Simulation summary

α-quartz silicon dioxide, oxygen vacancy defect (Vac$_{\mathrm{O}}$), total spin moment of 0 μB in the +2 charge state and 1 μB in the +1 charge state by HSE06 (remark: one charge is never the lowest (negative U)) → mass-weighted displacement ΔQ between the charge states (+2/+1) 3.98 amu^½ Å, largest displacement of an atom between the charge states (+2/+1) 0.62 Å
diamond cubic Si (Fd-3m), Ta on Si's site, net spin 1 μB at charge 0 and 2 μB at charge -1 by HSE06 → mass-weighted displacement ΔQ between the charge states (0/-1) 0.63 amu^½ Å, largest displacement of an atom between the charge states (0/-1) 0.03 Å
aluminum nitride (AlN), mercury atom occupying an aluminum lattice site (Hg$_{\mathrm{Al}}$), total spin moment of 2 μB in the +1 charge state and 1 μB in the 0 charge state by r2SCAN → mass-weighted displacement ΔQ between the charge states (+1/0) 1.66 amu^½ Å, largest displacement of an atom between the charge states (+1/0) 0.10 Å
Hf atom in an interstitial position near the boundary between monoclinic HfO$_2$(001) and amorphous SiO$_2$, site in a-SiO$_2$ at 1.1 Å from interface no. 2, coordinated by 5 O in the +4 state and by 6 O in the -2 state by HSE06 (remark: one site in one model; includes a wider rearrangement of the stack; the defect moves or rebonds away from this site; not converged with the cell's size; this method missed its lab check; includes rebonding) → mass-weighted displacement ΔQ between the charge states (+4/+2) 23.1 amu^½ Å
m-hafnia, mercury atom occupying a hafnium lattice site (Hg$_{\mathrm{Hf}}$), total spin moment of 1 μB in the -3 charge state and 0 μB in the -4 charge state, with a metastable structure in the -3 charge state by r2SCAN (remark: one charge is never the lowest (negative U); it has rearranged away from the named sites) → mass-weighted displacement ΔQ between the charge states (-3/-4) 6.26 amu^½ Å, largest displacement of an atom between the charge states (-3/-4) 0.39 Å
4H-SiC (P63mc), vanadium (V, which isn't a vacancy) on Si's site, on the quasi-cubic site of Si, net spin 0 μB at charge +1 and 1 μB at charge 0 by DD-r2SCAN → mass-weighted displacement ΔQ between the charge states (+1/0) 0.60 amu^½ Å, largest displacement of an atom between the charge states (+1/0) 0.06 Å
N vacancy near the Si$_3$N$_4$/polar-GaN interfaces, 1.2 Å into amorphous Si$_3$N$_4$ from interface 1 (Ga face, (0001), of GaN), site bonded to 1 Ga + 2 Si by HSE06 (remark: one site in one model; the glass itself may hold the carrier; this method missed its lab check; includes rebonding) → mass-weighted displacement ΔQ between the charge states (+3/+1) 9.1 amu^½ Å
β-silicon nitride (P6$_3$/m), nitrogen antisite on the silicon site (N$_{\mathrm{Si}}$), total spin moment of 1 μB in the +2 charge state and 0 μB in the +1 charge state by r2SCAN (remark: one charge would lose its carrier to a band) → mass-weighted displacement ΔQ between the charge states (+2/+1) 4.16 amu^½ Å, largest displacement of an atom between the charge states (+2/+1) 0.72 Å
zinc-blende Si$_{0.5}$Ge$_{0.5}$ (F$\bar{4}$3m), antimony atom occupying a silicon lattice site paired with a germanium vacancy defect (Sb$_{\mathrm{Si}}$–Vac$_{\mathrm{Ge}}$), ordered compound, not a random alloy, M$_{tot}$(q = 0) = 1 μB, M$_{tot}$(q = -1) = 0 μB by DD-r2SCAN (remark: the same atoms are lower as another defect; may be a broken-symmetry spin state; it has rearranged away from the named sites) → mass-weighted displacement ΔQ between the charge states (0/-1) 8.86 amu^½ Å, largest displacement of an atom between the charge states (0/-1) 0.64 Å
gallium(III) nitride (GaN), cobalt interstitial (Co$_{\mathrm{i}}$), total spin moment of 3 μB in the +2 charge state and 2 μB in the +1 charge state by HSE06 → mass-weighted displacement ΔQ between the charge states (+2/+1) 1.46 amu^½ Å, largest displacement of an atom between the charge states (+2/+1) 0.07 Å
corundum (aluminum oxide), gold interstitial (Au$_{\mathrm{i}}$), total spin moment of 0 μB in the +1 charge state and 1 μB in the 0 charge state, with a metastable structure in the +1 charge state by DD-r2SCAN (remark: one charge is never the lowest (negative U)) → mass-weighted displacement ΔQ between the charge states (+1/0) 3.80 amu^½ Å, largest displacement of an atom between the charge states (+1/0) 0.23 Å
m-zirconium dioxide, sulfur atom occupying an oxygen lattice site (S$_{\mathrm{O}}$), O site surrounded by 3 Zr atoms averaging 2.09 Å away, m$_{tot}$(q = +6) = 0 μB, m$_{tot}$(q = +5) = 1 μB, q = +5 not in its ground-state configuration by DD-r2SCAN (remark: it has rearranged away from the named sites; one charge is never the lowest (negative U); an unsure charge correction) → mass-weighted displacement ΔQ between the charge states (+6/+5) 1.89 amu^½ Å, largest displacement of an atom between the charge states (+6/+5) 0.14 Å
indium(III) phosphide (InP), phosphorus vacancy defect (Vac$_{\mathrm{P}}$), total spin moment of 1 μB in the +2 charge state and 0 μB in the +1 charge state by r2SCAN (remark: one charge is never the lowest (negative U); one charge would lose its carrier to a band) → mass-weighted displacement ΔQ between the charge states (+2/+1) 10.52 amu^½ Å, largest displacement of an atom between the charge states (+2/+1) 0.64 Å
IGZO (InGaZnO$_4$) (P2/m), manganese atom occupying a gallium lattice site (Mn$_{\mathrm{Ga}}$), cation-ordered structure, total magnetic moment 2 μB for q = +2 and 3 μB for q = +1 by r2SCAN (remark: one charge would lose its carrier to a band) → mass-weighted displacement ΔQ between the charge states (+2/+1) 2.35 amu^½ Å, largest displacement of an atom between the charge states (+2/+1) 0.15 Å
c-indium(III) oxide, iron atom occupying an indium lattice site (Fe$_{\mathrm{In}}$), 6-fold O-coordinated In site, mean distance 2.19 Å, total magnetic moment 4 μB for q = +1 and 5 μB for q = 0 by HISS → mass-weighted displacement ΔQ between the charge states (+1/0) 2.30 amu^½ Å, largest displacement of an atom between the charge states (+1/0) 0.15 Å
interstitial O near the interface of amorphous Al2O3 on amorphous InGa3Zn2O8, 0.9 Å into the amorphous InGa3Zn2O8 from interface 2, bonded to 1 Al + 1 Ga + 1 O at charge +2, bonded to 1 Ga + 1 In + 1 Zn at charge -2 by HSE06 (remark: one site in one model; the glass itself may hold the carrier; this method missed its lab check; includes rebonding) → mass-weighted displacement ΔQ between the charge states (+2/0) 11.0 amu^½ Å
A-lanthana, lanthanum vacancy defect (Vac$_{\mathrm{La}}$), total spin moment of 1 μB in the 0 charge state and 0 μB in the -1 charge state, with a metastable structure in the -1 charge state by HISS (remark: the same atoms are lower as another defect) → mass-weighted displacement ΔQ between the charge states (0/-1) 3.68 amu^½ Å, largest displacement of an atom between the charge states (0/-1) 0.25 Å
interstitial O near the interface of amorphous Al2O3 on amorphous InGaZnO4, 3.9 Å into the amorphous InGaZnO4 from interface 1, bonded to 1 Ga + 2 O at charge +2, bonded to 1 Ga + 2 In at charge -2 by HSE06 (remark: one site in one model; the glass itself may hold the carrier; this method missed its lab check; includes rebonding) → mass-weighted displacement ΔQ between the charge states (0/-2) 15.4 amu^½ Å
near-interfacial nitrogen vacancy in the SiO$_2$/GaN(1$\bar{1}$00) system, distance from interface 2 into GaN = 1.8 Å, 4 bonds to Ga by HSE06 (remark: one site in one model; one charge is only metastable; this method missed its lab check; includes rebonding) → mass-weighted displacement ΔQ between the charge states (-1/-3) 8.1 amu^½ Å
monoclinic gallium(III) oxide, nitrogen atom occupying an oxygen lattice site (N$_{\mathrm{O}}$), O site surrounded by 3 Ga atoms averaging 1.87 Å away, m$_{tot}$(q = 0) = 1 μB, m$_{tot}$(q = -1) = 0 μB, q = -1 not in its ground-state configuration by DD-r2SCAN → mass-weighted displacement ΔQ between the charge states (0/-1) 1.99 amu^½ Å, largest displacement of an atom between the charge states (0/-1) 0.18 Å
interstitial O near the interfaces of the HfO$_2$/SiO$_2$/Si(110) structure, 0.7 Å into the amorphous SiO2 from interface 3, the second interface of SiO2 with HfO2, bonded to 1 Hf + 1 O at charge 0, bonded to 3 Hf at charge -2 by HSE06 (remark: one site in one model; one charge is only metastable; a lower state of another sort isn't counted; the defect moves or rebonds away from this site; its depth differs with its charge; this method missed its lab check; includes rebonding) → mass-weighted displacement ΔQ between the charge states (0/-2) 16.6 amu^½ Å
an O vacancy near the interface of orthorhombic Hf0.5Zr0.5O2(100) on amorphous SiO2, 5.7 Å into the orthorhombic Hf0.5Zr0.5O2 from interface 2, at a site bonded to 2 Hf + 1 Zr by HSE06 (remark: one site in one model; this method missed its lab check; includes rebonding) → mass-weighted displacement ΔQ between the charge states (0/-2) 7.2 amu^½ Å
C (Fd-3m), Hf on C's site, net spin 0 μB at charge 0 and 1 μB at charge -1 by r2SCAN (remark: one charge would lose its carrier to a band) → mass-weighted displacement ΔQ between the charge states (0/-1) 5.86 amu^½ Å, largest displacement of an atom between the charge states (0/-1) 0.41 Å
oxygen interstitial close to the amorphous HfO$_2$/amorphous InGaZnO$_4$ interface, 1.8 Å into the amorphous HfO2 from interface 1, bonded to 3 Hf at charge +2, bonded to 1 Ga + 2 Hf + 1 In at charge -2 by HSE06 (remark: one site in one model; a metastable level; the defect moves or rebonds away from this site; not converged with the cell's size; this method missed its lab check; includes rebonding) → mass-weighted displacement ΔQ between the charge states (+2/+1) 16.4 amu^½ Å
GaP, substitutional Tc impurity at the Ga site, spin magnetic moments of 0 and 1 μB in charge states 0 and -1, respectively by r2SCAN → mass-weighted displacement ΔQ between the charge states (0/-1) 1.86 amu^½ Å, largest displacement of an atom between the charge states (0/-1) 0.13 Å